{"formula": "(2×1)-reconstructed Ge(100) surface with each dimer atom capped by one Cl", "case": "surface Ge atom (bonded to Cl and 3 Ge; 2.0 Å below the surface's top heavy atom; one of 8 alike)", "xc": "r2SCAN ΔSCF on r2SCAN+rVV10 geometries", "remark": "a 3p hole stands in for the 3d one", "germanium 3d5/2 ionisation energy referred to the vacuum level and calibrated against one measured line [eV]": 35.76, "binding energy offset of the germanium 3d5/2 photoemission peak from the substrate's own peak [eV]": 0.52, "initial-state contribution to the Ge 3d5/2 core-level shift relative to the substrate peak [eV]": 0.31, "final-state term of ΔE_B(Ge 3d5/2) relative to the substrate peak [eV]": 0.21}